GGA-PBEsol run on BaSbO₃ (space group R3̄, #148) finished: m_e* = 0.29 m₀